We ran RPBE on a Ta vacancy defect next to substitutional Sn on the Ta site in WC-type TaN (in the lowest form on its migration path) (remark: not checked against measurements) and found that its local moment on the solute is 0.0 μB and its change in the total moment from the defect is 0.0 μB.